Computed values

gaseous GeBr, name: bromogermylidyne radical; binary-encounter-Bethe (BEB) theory on Hartree-Fock orbitals with an ωB97M-V threshold (remark: this method missed its lab check); peak total electron-impact ionization cross section: 8.32 Å²
gaseous MoOS, name: oxosulfidomolybdenum; binary-encounter-Bethe (BEB) theory on G0W0 levels//ωB97X-D3(BJ) (remark: not checked against measurements); peak total electron-impact ionization cross section: 11.3 Å²; electron energy at the peak of the ionization cross section: 68 eV
gaseous Ru(allyl)I(CO)2, name: (allyl)dicarbonyliodoruthenium; binary-encounter-Bethe (BEB) theory on G0W0 levels//ωB97X-D3(BJ) (remark: not checked against measurements); peak total electron-impact ionization cross section: 25.4 Å²; electron energy at the peak of the ionization cross section: 72 eV
gaseous CoCl2(OMe2), name: dichloro(dimethyl ether)cobalt; binary-encounter-Bethe (BEB) theory on G0W0 levels//ωB97X-D3(BJ) (remark: not checked against measurements); peak total electron-impact ionization cross section: 17.2 Å²; electron energy at the peak of the ionization cross section: 84 eV
gaseous TaCl3(OiPr)2, name: trichlorodiisopropoxotantalum; binary-encounter-Bethe (BEB) theory on Hartree-Fock orbitals with an ωB97M-V threshold (remark: not checked against measurements); peak total electron-impact ionization cross section: 30.2 Å²; electron energy at the peak of the ionization cross section: 78 eV
gaseous GeH2(SiH3), name: dihydrido(silyl)germanium; binary-encounter-Bethe (BEB) theory on Hartree-Fock orbitals with an ωB97M-V threshold (remark: this method missed its lab check); peak total electron-impact ionization cross section: 9.08 Å²
gaseous AsHPh, name: hydrido(phenyl)arsenic; binary-encounter-Bethe (BEB) theory on G0W0 levels//ωB97X-D3(BJ) (remark: this method missed its lab check); peak total electron-impact ionization cross section: 18.6 Å²
gaseous Ru(CO)3(NMe3), name: tricarbonyl(trimethylamine)ruthenium; binary-encounter-Bethe (BEB) theory on G0W0 levels//ωB97X-D3(BJ) (remark: not checked against measurements); peak total electron-impact ionization cross section: 27.6 Å²; electron energy at the peak of the ionization cross section: 80 eV
gaseous AlMeBr, name: bromo(methyl)aluminium; binary-encounter-Bethe (BEB) theory on Hartree-Fock orbitals with an ωB97M-V threshold (remark: this method missed its lab check); peak total electron-impact ionization cross section: 10.5 Å²
gaseous InHEt, name: ethylhydridoindium; binary-encounter-Bethe (BEB) theory on G0W0 levels//ωB97X-D3(BJ) (remark: this method missed its lab check); peak total electron-impact ionization cross section: 11.5 Å²
gaseous InMe2(acac), name: (acetylacetonato)dimethylindium; binary-encounter-Bethe (BEB) theory on Hartree-Fock orbitals with an ωB97M-V threshold (remark: this method missed its lab check); peak total electron-impact ionization cross section: 23.4 Å²
gaseous GaMe3(CO), name: carbonyltrimethylgallium; binary-encounter-Bethe (BEB) theory on G0W0 levels//ωB97X-D3(BJ) (remark: this method missed its lab check); peak total electron-impact ionization cross section: 16.1 Å²
gaseous c-C4H2F6, name: 1,1,2,2,3,3-hexafluorocyclobutane; binary-encounter-Bethe (BEB) theory on G0W0 levels//ωB97X-D3(BJ) (remark: this method missed its lab check); peak total electron-impact ionization cross section: 13.6 Å²
gaseous Ga(OH)2, name: dihydroxogallium; binary-encounter-Bethe (BEB) theory on Hartree-Fock orbitals with an ωB97M-V threshold (remark: this method missed its lab check); peak total electron-impact ionization cross section: 6.36 Å²
gaseous GaMe(NMe2)2, name: bis(dimethylamido)(methyl)gallium; binary-encounter-Bethe (BEB) theory on G0W0 levels//ωB97X-D3(BJ) (remark: this method missed its lab check); peak total electron-impact ionization cross section: 23.9 Å²
gaseous HfCl(OMe), name: chloro(methoxo)hafnium; binary-encounter-Bethe (BEB) theory on G0W0 levels//ωB97X-D3(BJ) (remark: not checked against measurements; the spin-orbit correction may lower a closed shell slightly too much); peak total electron-impact ionization cross section: 13.7 Å²; electron energy at the peak of the ionization cross section: 67 eV
gaseous GeH2I, name: iodogermyl radical; binary-encounter-Bethe (BEB) theory on Hartree-Fock orbitals with an ωB97M-V threshold (remark: this method missed its lab check); peak total electron-impact ionization cross section: 9.84 Å²
gaseous SnMe2I2, name: diiododimethyltin; binary-encounter-Bethe (BEB) theory on G0W0 levels//ωB97X-D3(BJ) (remark: this method missed its lab check); peak total electron-impact ionization cross section: 21.7 Å²
gaseous GeF2(OH), name: difluoro(hydroxo)germanium; binary-encounter-Bethe (BEB) theory on Hartree-Fock orbitals with an ωB97M-V threshold (remark: this method missed its lab check); peak total electron-impact ionization cross section: 6.05 Å²
gaseous TeCl2, name: tellurium dichloride; binary-encounter-Bethe (BEB) theory on Hartree-Fock orbitals with an ωB97M-V threshold (remark: this method missed its lab check); peak total electron-impact ionization cross section: 11.0 Å²
gaseous CH2NMe2, name: dimethylaminomethyl radical; binary-encounter-Bethe (BEB) theory on G0W0 levels//ωB97X-D3(BJ) (remark: this method missed its lab check); peak total electron-impact ionization cross section: 11.5 Å²
gaseous NOI, name: iodooxonitrogen; binary-encounter-Bethe (BEB) theory on G0W0 levels//ωB97X-D3(BJ) (remark: this method missed its lab check); peak total electron-impact ionization cross section: 8.59 Å²